Calculated properties

rhombohedral Y8GeAs3Te4 (No. 166), S replacing Te (site 1 of 2), 1 out of 8; PET-OMat-S (machine-learned potential); substitutional energy: -0.69 eV
rhombohedral Fe3AlN4 (No. 160), neutral vacancy on the Fe sublattice (site 1 of 3), 32 atoms per supercell; PBEsol; average outward relaxation of the first-neighbor shell around the defect: 0.114 Å; max. displacement of host atoms: 0.121 Å